First-principles data

compound; space group; system; functional; strain energy per atom [meV/atom]; uniaxial stress (+ tensile, − compressive) [GPa]
Sn2Ge2SSe7; Cm; +3% uniaxial strain along [001], other dimensions held; PBE+D3(BJ); 6.996; 3.190